Computed values

Formula  Space group  System  Functional  Remark  Result  experiment
Ba2TiSnO6  P4/mmm  -1% uniaxial strain along [001]  r2SCAN  -  electron effective mass m* 0.39 m_e  -
Zn3S2Se  P3m1, #156  +2.4% (11-20) biaxial strain, out-of-plane dimension fixed  PBE  doubtful  relative permittivity ε_r (electronic contribution, averaged over directions) 6.511; n_avg (long-wavelength limit, mean over directions) 2.552  -
ordered Sr0.5Ba0.5F2  P4/mmm, #123  -  PBE  -  V/N 18.7 Å³ per atom  -
cubic Sb2Pb2O7  -  +2% axial strain in the [110] direction  PBE  doubtful: the cells may differ in a second way, such as a distortion that only some of them made, so their differences needn't come from the stated change  mean density of states in a window of roughly ±0.4 eV centred on E_F 0.214 states/eV per atom  -
3C-SiC  F-43m, #216  -  HSE06@PBE  -  theoretical band gap 2.26 eV  band gap = 2.2 eV (β (cubic, diamond-type))
InBSBr4  F-43m, #216  -  PBEsol  -  mean density of states in a window of roughly ±0.2 eV centred on E_F 1.885 states/eV per atom  -
AlIn2ScO6  R3, #146  -  PBE  -  density 5.646 g cm⁻³; nearest-neighbor distance averaged over all atoms 2.006 Å; length of lattice vector a 5.331 Å; c lattice constant 14.25 Å; average In-site bond length (6 nearest neighbors) 2.223 Å  -
Ni3GeS4O  P-6m2, #187  -  PBE  -  mean density of states in a window of roughly ±0.2 eV centred on E_F 0.695 states/eV per atom  -
Co2Hf  Fd-3m, #227  -  r2SCAN  doubtful  longitudinal wave velocity of the polycrystalline aggregate 5.036 km s⁻¹; S-wave velocity of the polycrystalline material 2.746 km s⁻¹; Debye characteristic temperature from elastic data 381.7 K  Debye temperature = 368 K (from elastic constants)
CdK2F2Br2  P4/mmm, #123  -  HSE06@PBE  -  theoretical band gap 4.23 eV  -
Al2InSc3N6  C2, #5  -  PBEsol  -  theoretical band gap 1.24 eV  -
Sb2SSeTe  R3m, #160  (0001)-plane biaxial strain: +1.5%  PBE+D3(BJ)  without LO-TO splitting  highest-frequency Γ mode without LO–TO splitting 221 1/cm  -
InCuO2  P3m1, #156  -  PBEsol  -  mean density of states in a window of roughly ±0.2 eV centred on E_F 0.423 states/eV per atom; ⟨v_F⟩ 1.964 10⁵ m/s  -
delta′-NbN  P63/mmc, #194  -  PBE  -  lowest Γ-point phonon frequency excluding acoustic modes (imaginary reported as negative) 193.5 1/cm  -
InLi2LaO4  C2/m, #12  at p = 10 GPa  PBEsol  -  V/N 11.3 Å³ per atom  -
cubic perovskite TiPbO3  -  relaxed from Pm-3m  PBE  -  incompressibility 172 GPa  TiPbO3 (P4mm): bulk modulus = 81.56 GPa